With vdW-DF-cx, we obtain for C incorporated on the P sublattice (CP) in Ni2PO5 (Fddd) (1 in 4) a mean density of states in a window of roughly ±0.4 eV centred on E_F of 0.437 states/eV per atom, a cell spin magnetic moment of 0.003 μB and a highest spin magnetic moment among all atomic sites of 1.099 μB.

Calculations on an isolated sheet of RhMnSe4 (P2/m) (1 layer) with LDA yield a magnetization M of 0.49 μB per atom.

With PBEsol, we obtain for Se incorporated on the I sublattice (SeI) (site 1 of 2) in Na2SrSnI6 (R3) (1 in 18) a cell spin magnetic moment of 1 μB and a highest spin magnetic moment among all atomic sites of 0.180 μB.

With PBEsol, we obtain for the (11-20) YScAl2N4 surface (R3m) (7.8 Å film) an ionization potential (IP) of 3.59 eV.